DFT results

PBE+D3 run on CuBiSCl2 (Cmcm) (remark: doubtful: it includes the strain energy of another functional's geometry) finished: formation enthalpy = -0.67 eV atom⁻¹
rev-vdW-DF2 run on tungsten tin telluride WSnTe4 (No. 187) finished: formation enthalpy = 0.03 eV atom⁻¹
TPSS run on thorium indium telluride ThInTe (No. 129) (remark: doubtful: it includes the strain energy of another functional's geometry) finished: formation enthalpy = -0.83 eV atom⁻¹
rSCAN run on cubic perovskite PbHfO3, optimization started from an orthorhombic Pmmm cell finished: formation enthalpy = -2.84 eV atom⁻¹